DFT results

Q: What does r2SCAN give for Co3IrNi2 in P2/m?
A: The V/N is 11.5 A^3/atom.

Q: What does PET-MAD-S 1.6 (machine-learned potential) give for tetragonal BaCdBiF in P4/nmm, no. 129?
A: The V/N is 27.0 A^3/atom.

Q: What does PBEsol give for MgSn2Se3 in C2/m (C2/m order)?
A: The V/N is 24.6 A^3/atom.

Task: estimate the SevenNet-0 (machine-learned potential) result for cubic CoRu$_2$Sb in Fm$\bar{3}$m, no. 225.
Answer: V/N 14.7 A^3/atom

Q: What does GFN1-xTB (tight binding) give for Mo2 Pt1 Se8 V1 in P2/m (at 2 GPa) (remark: doubtful: it relaxed to a cell whose proportions differ from the given one's by over 8%)?
A: The V/N is 18.7 A^3/atom.

Task: estimate the PET-MAD-S 1.6+D3(BJ) (machine-learned potential) result for cubic KNbN$_2$ in Fd$\bar{3}$m, no. 227.
Answer: V/N 21.5 A^3/atom

Task: estimate the SCAN result for KInCl3 in R-3.
Answer: V/N 30.7 A^3/atom

Q: What does rev-vdW-DF2 give for trigonal Hf$_3$ZrS$_5$Te$_3$ in P3m1, no. 156 (+1.6% biaxial strain in the (0001) plane)?
A: The V/N is 25.5 A^3/atom.

Task: estimate the WC result for tetragonal TiMn$_2$Mg in P4/mmm, no. 123 (remark: doubtful).
Answer: V/N 14.0 A^3/atom

Task: estimate the PBEsol result for tetragonal FeCoSn$_4$ in I422, no. 97.
Answer: V/N 17.9 A^3/atom

Task: estimate the PET-OMat-S (machine-learned potential) result for V15Ta in Cmmm.
Answer: V/N 13.8 A^3/atom

Task: estimate the PBEsol result for trigonal GaBP$_2$ in P3m1, no. 156 (-1.6% biaxial strain in the (11-20) plane).
Answer: V/N 15.3 A^3/atom